With PW91, we obtain for TiNbS4 (Pmn2_1) a density of states within about 0.4 eV of the Fermi level of 0.460 states/eV per atom.
Calculations on Ge2Si5C5 (P3m1) (at 0.5 GPa) with LDA yield a density of states within about 0.4 eV of the Fermi level of 0.207 states/eV per atom.
Calculations on Al4Ti8CN3 (P2/m) (+3% isotropic strain within the (001) plane) with LDA (remark: doubtful: the average over energy may be far from the value at the Fermi level itself, and can even change the other way) yield a density of states within about 0.4 eV of the Fermi level of 0.461 states/eV per atom.
Calculations on ordered Ta0.5Nb0.5Co2 (R-3m) (+3% isotropic strain within the (0001) plane) with PBEsol yield a density of states within about 0.4 eV of the Fermi level of 1.531 states/eV per atom, a spin polarisation near the Fermi level of -10.17 %, a largest spin moment on one atom of 0.544 μB and a mean in-plane stress, positive in tension of 13.00 GPa.
With r2SCAN+rVV10, we obtain for Mo2HfN3 (P6_3/mmc) a density of states within about 0.4 eV of the Fermi level of 0.328 states/eV per atom.
Calculations on TiZrHfN3 (P3m1) with r2SCAN yield a density of states within about 0.4 eV of the Fermi level of 0.325 states/eV per atom.
Calculations on Co7Hf4Ge6 (Im-3m) with PBE yield a density of states within about 0.4 eV of the Fermi level of 0.477 states/eV per atom.
With PBE+D3(BJ), we obtain for ReMo3S8 (Imm2) (-1.5% isotropic strain within the (010) plane) a density of states within about 0.4 eV of the Fermi level of 0.230 states/eV per atom, an energy relative to the unstrained cell of 5.882 meV/atom and a mean in-plane stress, positive in tension of -3.650 GPa.
Calculations on GaB12C2 (R-3m) (+2.4% uniaxial strain along [0001]) with PBEsol (remark: doubtful: the average over energy may be far from the value at the Fermi level itself, and can even change the other way) yield a density of states within about 0.4 eV of the Fermi level of 0.128 states/eV per atom.
Calculations on Co4RuSi10 (R-3m) (-3% strain applied along the [0001] axis) with LAK yield a density of states within about 0.4 eV of the Fermi level of 0.358 states/eV per atom.
With PBE, we obtain for MoW2N3 (R3) (+0.8% isotropic strain within the (0001) plane) a density of states within about 0.4 eV of the Fermi level of 0.668 states/eV per atom.
With PBE+rVV10L, we obtain for HgMnSSe (R3m) (on the lattice of CdMnSSe) a density of states within about 0.4 eV of the Fermi level of 0.498 states/eV per atom and a largest spin moment on one atom of 3.700 μB.
With LDA, we obtain for ordered Hf0.375Zr0.625N (P-6m2) a density of states within about 0.4 eV of the Fermi level of 0.249 states/eV per atom.
With SCAN, we obtain for NiPtFeMn (Pmmm) a density of states within about 0.4 eV of the Fermi level of 0.611 states/eV per atom and a largest spin moment on one atom of 3.656 μB.
Calculations on ordered Co2Si0.25Ge0.75 (P-6m2) (pressurized to 2.5 GPa) with PBEsol yield a density of states within about 0.4 eV of the Fermi level of 1.168 states/eV per atom.
Calculations on MoW2Ta (C2/c) with r2SCAN+rVV10 yield a density of states within about 0.4 eV of the Fermi level of 0.407 states/eV per atom.